Computed values

DFT-HSE06 run on 4H-SiC, carbon-nitrogen pair (C(Si)–N(C)), 4H polytype, charge 0, spin 1/2, on the hexagonal site of C and the quasi-cubic site of Si, about Cs symmetry, nucleus: C with 4 Si at 1.88 to 1.90 Å, 4.41 Å from the atom with the most spin finished: ¹³C hyperfine A-tensor eigenvalue closest to zero = 15.8 MHz, intermediate-magnitude principal value of the ¹³C hyperfine tensor = 16.0 MHz, A(¹³C) principal value (largest in magnitude) = 21.2 MHz, core-polarization contribution to the ¹³C isotropic hyperfine coupling constant = -1.45 MHz
DFT-HSE06 run on C in Fd-3m, S on C's site next to interstitial H, charge 0, spin 1/2, about Cs symmetry, nucleus: C with 4 C at 1.52 to 1.60 Å, 2.77 Å from the atom with the most spin finished: ¹³C hyperfine A-tensor eigenvalue closest to zero = 17.0 MHz, intermediate-magnitude principal value of the ¹³C hyperfine tensor = 17.6 MHz, A(¹³C) principal value (largest in magnitude) = 21.0 MHz, core-polarization contribution to the ¹³C isotropic hyperfine coupling constant = -0.05 MHz